Simulation summary

PBEsol predicts that Sr4Ni3PdIn4 in Pm has a density of states within about 0.4 eV of the Fermi energy of 0.621 states/eV per atom.
AM05 gives Al8 Co1 Ni1 Rh6 in I4/mmm (-1.5% biaxial strain in the (001) plane) a density of states within about 0.4 eV of the Fermi energy of 0.369 states/eV per atom.
rev-vdW-DF2 predicts that As1 Cu1 N2 in C2 has a density of states within about 0.4 eV of the Fermi energy of 0.426 states/eV per atom.
PBEsol predicts that Fe1 Ru2 in P21/m has a density of states within about 0.4 eV of the Fermi energy of 1.194 states/eV per atom and a highest spin magnetic moment among all atomic sites of 1.583 Bohr magnetons.
HSE12s gives Co1 Ga1 Ni1 Ta1 in F-43m a density of states within about 0.4 eV of the Fermi energy of 0.652 states/eV per atom.
HSE06 predicts that Ge4 Hf1 Ni4 Zr2 in Immm (+1% uniaxial strain along [100]) has a density of states within about 0.4 eV of the Fermi energy of 0.298 states/eV per atom, a strain-induced change in total energy of 1.059 meV/atom and a σ (uniaxial, tension positive) of 2.275 GPa.
r2SCAN+SOC predicts that CrFeB4 in P6/mmm has a density of states within about 0.4 eV of the Fermi energy of 0.408 states/eV per atom, a highest spin magnetic moment among all atomic sites of 2.132 Bohr magnetons and a largest orbital moment magnitude on any atom of 0.039 Bohr magnetons.
PBEsol gives Ge1 Se1 Sn1 Te1 in R-3m (R-3m order with 25% unlike pairs) a density of states within about 0.4 eV of the Fermi energy of 0.109 states/eV per atom.
r2SCAN gives TaCr2Mo8 in C2/m (on the lattice of TaW2Mo8) a density of states within about 0.4 eV of the Fermi energy of 0.614 states/eV per atom.
optB88-vdW gives Mg2Pd5Ag3Au2 in Cm a density of states within about 0.4 eV of the Fermi energy of 0.361 states/eV per atom.
vdW-DF-C09 predicts that CoPt4Ni3Si4 in Pm has a density of states within about 0.4 eV of the Fermi energy of 0.314 states/eV per atom.
r2SCAN+D3(BJ) gives N2 Sc3 Sn1 in P63/mmc a density of states within about 0.4 eV of the Fermi energy of 0.237 states/eV per atom.
r2SCAN predicts that Ge2 Mn1 Ni1 Sr1 in F222 (F222 order) has a density of states within about 0.4 eV of the Fermi energy of 0.519 states/eV per atom, a spin polarisation of the electronic states near the Fermi level of 6.95 %, a highest spin magnetic moment among all atomic sites of 3.867 Bohr magnetons and an energy difference ΔE with respect to the I-4m2 ordered configuration of 17.41 meV/atom.
HISS gives Zr3Co4Ge2Si2 in Immm a density of states within about 0.4 eV of the Fermi energy of 0.311 states/eV per atom.
r2SCAN predicts that Co6 Si4 Ti1 in P-6m2 has a density of states within about 0.4 eV of the Fermi energy of 0.682 states/eV per atom.
PBEsol predicts that Ir1 Mn1 in P4/mmm (+1.5% biaxial strain in the (001) plane) has a density of states within about 0.4 eV of the Fermi energy of 0.992 states/eV per atom, a highest spin magnetic moment among all atomic sites of 2.185 Bohr magnetons, an orbital moment of the most magnetic element of 0.067 Bohr magnetons, a strain-induced change in total energy of 6.961 meV/atom and an average in-plane stress (tensile positive) of 5.558 GPa.
r2SCAN predicts that Er1 N4 Ti3 in P63/mmc has a density of states within about 0.4 eV of the Fermi energy of 0.536 states/eV per atom, a spin polarisation of the electronic states near the Fermi level of -32.53 % and a highest spin magnetic moment among all atomic sites of 2.854 Bohr magnetons.
r2SCAN predicts that Cd5SnSe4Te2 in Pmm2 (on the lattice of Hg5SnSe4Te2) has a density of states within about 0.4 eV of the Fermi energy of 0.236 states/eV per atom.
LDA predicts that Mo1 Si2 in Pnma has a density of states within about 0.4 eV of the Fermi energy of 0.109 states/eV per atom.
PBEsol predicts that SnCdGe2As4 in P1 has a density of states within about 0.4 eV of the Fermi energy of 0.226 states/eV per atom.
r2SCAN predicts that Sn2 Te8 Ti1 W1 in C2/m has a density of states within about 0.4 eV of the Fermi energy of 0.589 states/eV per atom.
rVV10 gives Mo4ReS9Te in Cm a density of states within about 0.4 eV of the Fermi energy of 0.495 states/eV per atom, a spin polarisation of the electronic states near the Fermi level of 4.72 % and a highest spin magnetic moment among all atomic sites of 0.288 Bohr magnetons.
r2SCAN gives Co1 Rh1 Si1 Ti1 in Cmmm (at 5 GPa) a density of states within about 0.4 eV of the Fermi energy of 0.592 states/eV per atom.
r2SCAN gives Al6 Ta1 Ti1 in Cmme (at 8 GPa) a density of states within about 0.4 eV of the Fermi energy of 0.271 states/eV per atom.